Simulation summary

Within r2SCAN, a Zn atom (bonded to 4 O and 1 H; to 4 O without the defect; 2.08 Å from the defect) at interstitial H (charge -1; as H on metal; nearest metals Zn at 1.9 Å, In at 1.9 Å, Zn at 2.1 Å, Zn at 2.2 Å and In at 3.4 Å) in amorphous In-Ga-Zn-O (In:Ga:Zn = 2:1:3) (remark: not checked against measurements; a learned potential made the glass; usually not the lowest form at this charge; includes a lasting rearrangement of the glass; without the cell's charged background, about 0.2 eV higher per unit of positive charge; with the core hole its sign may differ) is found to have an initial-state Zn 1s binding-energy shift (relative to its element's mean in the defect-free film) of 0.36 eV and an initial-state Zn 1s binding-energy shift (relative to the same atom without the defect) of 0.06 eV. Within B3LYP-D4/C-PCM, the first intermediate in the aqueous cleavage of the In-O bond of In(OH)2(H2O)-OZn(OH)(H2O)2 (a cluster model of an oxide of In, Ga, Zn or Sn, such as IGZO or ITO) by F⁻ (3 further explicit waters, etchant at 1 mol/L, a path on which the metal first binds the new group; at this point: with the bond whole and a new group other than water on the metal) is found to have a In-O distance (bond to the leaving group) of 2.241 Å, a In-F distance (new bond) of 2.114 Å and an angle between the new bond and the bond to the leaving group of 174 degrees. An O atom (neighbours Zn at 1.93 Å (which has 5 O), In at 2.06 Å (6 O), In at 2.07 Å (5 O)) in amorphous In-Ga-Zn-O (In:Ga:Zn = 4:2:3) (defect-free, quenched sample 5, 1 eV broadening, energy scale calibrated to ZnO's measured peak) was studied in r²SCAN with a full core hole (remark: not checked against measurements; a learned potential made the glass), where its peak cross-section of the O K-edge absorption (1st of 3 peaks) equals 0.90 Mb, its peak cross-section of the O K-edge absorption (2nd of 3 peaks) equals 0.91 Mb and its peak cross-section of the O K-edge absorption (3rd of 3 peaks) equals 0.74 Mb. A surface Ga atom (bonded to 4 O, and to O of the adsorbate; 2.3 Å below the adsorbate-free surface's top heavy atom) beside the adsorbed product of the step O-SnMe(NMe2)2* + H2O → O-SnMe(NMe2)(OH)* + HNMe2 (earlier: SnMe(NMe2)3 binds at O-H and loses NMe2 as HNMe2) on amorphous InGaZnO4 surface at a coverage of 6.9 OH per nm² (coverage 0.86 per nm²) was studied in r²SCAN+rVV10 (remark: one small patch, and a learned potential made the glass; the surface is metastable, as it has a lower form; the product may have lower forms), where its shortest bond length Ga-O equals 1.87 Å, its longest bond length Ga-O equals 1.96 Å and its bond length Ga-O (to the adsorbate) equals 2.25 Å. The recoil ejection of SiF from the surface of β-Si3N4(0001) functionalized with 6.0 F/nm² and 6.0 NH/nm² (kick along the outward normal to the group SiF as a whole, which has 3 Si-N bonds to the surface and whose Si lies 1.28 Å below the highest atom, 1.50 nm² cell at 0 K, one trajectory after a recoil of 21.86 eV, the departing fragment being the kicked atoms with any ligands that hung on them, less any that have broken away) was studied in r²SCAN molecular dynamics, where its force pulling the departing fragment back (at 76.17 fs) equals 3.35 eV/Å and its force pulling the departing fragment back (at 119.61 fs) equals 1.25 eV/Å. InN:Se (P6_3mc, N_Se = 4.5×10²⁰ cm⁻³, substitutional on 1.39% of the N sublattice) (periodic array of neutral dopants, at the undoped r2SCAN lattice, no spin-orbit coupling) was studied in r2SCAN (remark: not checked against measurements), where its Fermi level above the conduction band edge (undoped host with as many electrons in rigid bands) equals 1.253 eV and its density of states at the Fermi level (undoped host with as many electrons in rigid bands) equals 1.1e+21 per eV per cm³. Within HISS, oxygen vacancy near the interface of (0001)-oriented Al0.25Ga0.75N with Al2O3 (3.1 Å into the amorphous Al2O3 from interface 1, the Ga face, (0001), of Al0.25Ga0.75N against Al2O3, at a site bonded to 3 Al) (remark: one site in one model; not converged with the cell's size; a lower structure may be missing; the same calculation in HSE06 missed its lab check) is found to have an effective correlation energy U (charge +1) of -0.60 eV. A niobium substitutional on aluminum in α-Al2O3 (charge -1, spin 3/2, about C3 symmetry, nucleus: Al with 6 O at 1.87 to 1.98 Å, 2.68 Å from the atom with the most spin) was studied in PBEsol on HSE06 geometries, where its quadrupole coupling eQVzz/h of ²⁷Al equals 1.60 MHz and its net spin on the atom (in its Voronoi cell) equals 0.019 electrons. One impact of a neutral 25 eV H atom on amorphous SiO2 with a free OH surface concentration of 1.4 × 10¹⁴ cm⁻² (incident along the normal, on a line that passes 0.34 Å from O 0.6 Å below the top and 1.46 Å from Si 1.2 Å below the top, slab at 0 K, depths below the host's highest atom, negative above it) was studied in r²SCAN molecular dynamics (remark: one trajectory, not a mean; a learned potential made the glass), where its distance from the projectile to its nearest atom (at 5.2 fs) equals 1.24 Å, its distance from the projectile to its nearest atom (at 6.2 fs) equals 1.89 Å, its distance from the projectile to its nearest atom (at 15.8 fs) equals 1.72 Å, its distance from the projectile to its nearest atom (at 26.4 fs) equals 1.60 Å, its distance from the projectile to its nearest atom (at 37.8 fs) equals 3.08 Å and its distance from the projectile to its nearest atom (at 48 fs) equals 3.12 Å. An O atom (neighbours Ga at 1.84 Å (which has 4 O), Ga at 1.91 Å (3 O), Zn at 1.98 Å (4 O); 2.77 Å from the defect) at an O vacancy holding one H (charge 0; as H on metal; the missing O was bonded to 2 Ga and 1 Zn; nearest metals Ga at 1.8 Å, Ga at 1.8 Å, Zn at 2.2 Å, Ga at 3.0 Å and Zn at 3.1 Å) in non-crystalline Ga-Zn oxide of metal composition Ga:Zn = 2:1 was studied in r2SCAN (remark: not checked against measurements; a learned potential made the glass; this form is never the stable one in HSE06), where its isotropic ¹⁷O hyperfine coupling equals -75.6 MHz, its principal ¹⁷O hyperfine value (smallest in size) equals -65.1 MHz, its principal ¹⁷O hyperfine value (middle in size) equals -65.3 MHz and its principal ¹⁷O hyperfine value (largest in size) equals -96.4 MHz. O on N's site with added H near the interface of Si3N4 on the polar faces of Al0.25Ga0.75N (4.1 Å into the Al0.25Ga0.75N from interface 1, the metal face, (0001), of Al0.25Ga0.75N against Si3N4) was studied in HSE06 (remark: one site in one model; the passivant doesn't stay bonded at the defect; its depth differs with its charge), where its net spin moment (charge state +2) equals 0.00 μB. Within r2SCAN, Mn substituting for Ti at the (101) twin boundary in C54 TiSi2 (2.49 solute atoms per nm², with a the shortest axis and c the longest) is found to have a shortest Mn-Si distance of 2.49 Å, a Bader charge of the Mn solute of 0.25 e and an expansion normal to the boundary, relative to the clean one of -0.12 Å. the TiN/Al0.67Sc0.33N/TiN stack in short circuit ((0001)-oriented wurtzite film, Ti-terminated (111) electrodes) (8 cation planes thick, ordered alloy with zigzag chains of the rarer cation, rock-salt TiN strained to fit the film, abrupt single-domain model, polarized from bottom to top, with one N vacancy in the layer of cation plane 6 from the bottom, one per 55 Å², neutral cell) was studied in LDA on r²SCAN+rVV10 geometries (remark: not checked against measurements; the electrode is strained by up to 5.6%), where its vacancy formation energy (relative to N2 at 0 K, uncorrected) equals 4.58 eV. Within HSE06, an O vacancy with added H and OH near the interface of SiO2 on the polar faces of 4H-SiC (0.7 Å into the amorphous SiO2 from interface 2, the C face, (000-1), of 4H-SiC against SiO2) (remark: one site in one model; shallow levels aren't counted; a lower structure may be missing; its depth differs with its charge) is found to have a stable charge across the gap of 4H-SiC of 0.00 e. O3 adsorbed on Ru(10-15) precovered with 1.8 acac per nm² (1.69 nm² cell, acac: acetylacetonate) was studied in r²SCAN+rVV10//rev-vdW-DF2 (remark: the same calculation in rev-vdW-DF2 missed its lab check on clean surfaces; the program warned about an electronic state; includes a transfer of charge that depends on the cell, and is probably overstated; an adsorbed state may be short-lived; only a state on top of the layer, and a chemisorbed one may have been missed; it may split as it lands), where its adsorption energy (negative if bound) equals -0.87 eV. Within ωB97M-V with measured sublimation enthalpies and rev-vdW-DF2's formation energy of the solid, the reaction Co(iPr-amd)2(g) + 4 SiH3Cl(g) → CoSi2(s) + 2 CH3CH(CH3)NCCH2(g) + 2 SiCl2(g) + 2 CH3CN(g) + C2H4(g) + 9 H2(g) (iPr-amd: N,N'-diisopropylacetamidinate) (remark: this method missed its lab check) is found to have a reaction enthalpy at 298 K of 7.02 eV.